DFT results

According to r²SCAN+rVV10//rev-vdW-DF2, *SiCl₂ → *SiCl + *Cl on CO*-precovered Rh(111), 7.9 CO* nm⁻² (in-plane cell area 1.01 nm²) (remark: the same calculation in rev-vdW-DF2 missed its lab check on clean surfaces' barriers; the slab's lower magnetic state isn't used) has an activation energy (Ea) relative to the adsorbed reactant state of 0.44 eV, an ETS − E(separately adsorbed products) of 0.63 eV and an ETS(covered) − ETS(clean), both relative to the gas phase of 0.77 eV.